Simulation summary

1. MoO₂Cl₂* → MoO₂Cl* + Cl* on Mo(110) precovered with 10.7 Si/nm², in-plane cell area 1.12 nm²: rev-vdW-DF2 (remark: this method missed its lab check on clean surfaces' barriers; an adsorbed state may be short-lived) ETS − EIS, with the adsorbed reactant as initial state 0.29 eV
2. reaction Si(CH3)(OC(CF3)(CHC(CF3)(O)))* → hfac* + SiCH3* on Ru(0001), hfac: hexafluoroacetylacetonate: r2SCAN+rVV10//rev-vdW-DF2 (remark: the same calculation in rev-vdW-DF2 missed its lab check) ETS − EIS, with the adsorbed reactant as initial state 0.35 eV
3. CH₃CH(CH₃)NH₂_ads → CH₃CH(CH₃)NH_ads + H_ads on aluminum-terminated theta-phase CuAl₂(001): r2SCAN+rVV10//rev-vdW-DF2 (remark: the same calculation in rev-vdW-DF2 missed its lab check) ETS − EIS, with the adsorbed reactant as initial state 0.92 eV, apparent activation energy relative to the gas-phase reactant -0.34 eV
4. the reaction CO2* → CO* + O* on Rh(211) precovered with 15.0 O per nm², 1.07 nm² cell: r2SCAN+rVV10//rev-vdW-DF2 (remark: the same calculation in rev-vdW-DF2 missed its lab check on clean surfaces' barriers; the surface itself rearranges; the barrier may be too high, as the path starts above the reactants' lowest state; the layer rearranges into a higher form than its reference, and a lower one may exist; the search may have missed a lower arrangement of the layer; the slab's lower magnetic state isn't used) ETS − EIS, with the adsorbed reactant as initial state 2.32 eV
5. loss of one H atom from adsorbed CH₃C(CH₃)OH to the Cu(111) surface, leaving CH₃C(CH₂)OH* and H*: r2SCAN+rVV10//rev-vdW-DF2 (remark: the same calculation in rev-vdW-DF2 missed its lab check) ETS − EIS, with the adsorbed reactant as initial state 0.62 eV
6. reaction CHC* → CH* + C* on N-terminated ε-TaN(10-11): RPBE//rev-vdW-DF2 ETS − EIS, with the adsorbed reactant as initial state 2.35 eV
7. reaction Co(acac)3* → Co(acac)2* + acac* on Al/Co-terminated CoAl(110), acac: acetylacetonate: optB88-vdW//rev-vdW-DF2 (remark: the same calculation in rev-vdW-DF2 missed its lab check; DFT didn't follow the whole path) ETS − EIS, with the adsorbed reactant as initial state 0.32 eV, apparent activation energy relative to the gas-phase reactant -1.89 eV
8. decomposition of CH₃NCH₂* into CH₂NCH₂* and H* over the Mo/Si-terminated (110) facet of MoSi₂ in its tetragonal phase: r2SCAN+rVV10//rev-vdW-DF2 (remark: the same calculation in rev-vdW-DF2 missed its lab check) ETS − EIS, with the adsorbed reactant as initial state 0.98 eV, apparent activation energy relative to the gas-phase reactant -1.38 eV